DFT results

| Crystal | System | Functional | Remark | Result |
|---|---|---|---|---|
| C54-TiSi2 | Nb_Ti defect | RPBE | not checked against measurements | Ω_rel 1.4 Å³; strain derivative of the formation energy under tensile biaxial strain in the (001) plane -23 meV/%; strain derivative of the defect formation energy under uniaxial tension along [100] -13 meV/% |
| amorphous form of InGaZnO4 | Ga atom (neighbours O at 1.85 and 1.89 Å; H at 1.55 Å; nearest metal Zn at 2.69 Å; 1.55 Å from the defect) at an O vacancy holding one H (charge 0; as H on metal; the missing O was bonded to 1 In, 1 Ga and 1 Zn; nearest metals Ga at 1.6 Å, In at 1.8 Å, Ga at 2.6 Å, Ga at 3.5 Å and Ga at 3.6 Å) | LAK on r²SCAN geometries | a learned potential made the glass; the structure isn't a minimum in HSE06; this form is never the stable one in HSE06 | spin-up minus spin-down s-electron count in the atomic PAW sphere 0.003 electrons; p component of the local spin magnetization in the PAW sphere 0.119 electrons; l = 2 spin population in the atom's PAW augmentation sphere 0.017 electrons |